DFT results

tetragonal Pd₂HfSi₂ [I4/mmm] by PBEsol => formation energy per atom -0.77 eV/atom
rhombohedral ZrAlC₂ [R3̄m] by PW91 => formation energy per atom -0.15 eV/atom
hexagonal CuRu₃ [P6̄m2] by PBE => formation energy per atom 0.11 eV/atom
trigonal VTaC [P3m1] by PBEsol => formation energy per atom -0.55 eV/atom
AgTlSe2 [I-42d] by PBEsol => formation energy per atom -0.15 eV/atom
trigonal ZnHg₂S₃ [P3m1] by SevenNet-0 (machine-learned potential) => formation energy per atom -0.32 eV/atom
hexagonal Ag₂TaTi [P6̄m2] by PBE (remark: doubtful: it includes the strain energy of another functional's geometry) => formation energy per atom 0.23 eV/atom
trigonal Pt₂Si₃ [P3̄m1] by PBE => formation energy per atom -0.33 eV/atom
cubic Al₂CuCo [Fm3̄m] by PET-OMat-S (machine-learned potential) => formation energy per atom -0.37 eV/atom
hexagonal Nb₃HfB₈ [P6/mmm] by RPBE (remark: doubtful: it includes the strain energy of another functional's geometry) => formation energy per atom -0.81 eV/atom
tetragonal AlGa₂N₃ [I4̄m2] by PET-OMAD-S (machine-learned potential) => formation energy per atom -0.90 eV/atom
trigonal AlWC₂ [P3m1] by PBEsol => formation energy per atom 0.35 eV/atom
Heusler TiRu2Al [Fm-3m] by PET-OMAD-S (machine-learned potential) => formation energy per atom -0.77 eV/atom
tetragonal HgMg₂SeTe₂ [I4̄m2] by PET-OMAD-S (machine-learned potential) => formation energy per atom -0.70 eV/atom
InAuCuSb [P3m1] by PW91 => formation energy per atom -0.12 eV/atom
NiCoSi2 [P4/mmm] by r2SCAN (remark: doubtful: it includes the strain energy of another functional's geometry) => formation energy per atom -0.26 eV/atom